Computed values

Formula; Case; Method; Remark; Result
H diffusion along the coincidence interface of Mo(110) with bcc Ta(110); near-coincidence match 9:8, rotated through 19.5°, Ta layer strained in plane by 1.1% and 1.1%; RPBE; "the same calculation in r2SCAN missed its lab check; an idealized interface; an atom of the conductor has entered the other material"; relative energy of substitutional H, referenced to the most stable H state there 1.02 eV
H migration along the hcp Ru (101̄3)[12̄10] symmetric tilt GB; -; r2SCAN; this method missed its lab check; "relative energy of substitutional H, referenced to the most stable H state there 1.77 eV; interstitial hydrogen energy relative to the most stable hydrogen state there 0.00 eV"